Computed values

Q: What does optPBE-vdW give for Sr₂YAuO₆ [Fm3̄m, cubic]?
A: The heat of formation is -2.30 eV atom⁻¹.

Task: estimate the RPA@r²SCAN result for KRbNa2Se2 [P4mm].
Answer: heat of formation -1.33 eV atom⁻¹

Q: What does PBEsol give for LuIr₃B₂ [P6/mmm, hexagonal]?
A: The heat of formation is -0.67 eV atom⁻¹.

Task: estimate the LDA+SOC result for PbCdTe₂ [P3m1, trigonal] (remark: doubtful: it includes the strain energy of another functional's geometry).
Answer: heat of formation -0.20 eV atom⁻¹

Task: estimate the PBEsol result for Sc₂Ir₃Ga [R3̄m, rhombohedral].
Answer: heat of formation -0.80 eV atom⁻¹

Task: estimate the SevenNet-l3i5 (machine-learned potential) result for Mg₂IrAl₃ [R3̄m, rhombohedral].
Answer: heat of formation -0.45 eV atom⁻¹

Task: estimate the PBEsol result for CaPd₂SiAs [I4mm, tetragonal].
Answer: heat of formation -0.84 eV atom⁻¹

Task: estimate the r2SCAN result for K₂SrIn [P4/mmm, tetragonal].
Answer: heat of formation 0.10 eV atom⁻¹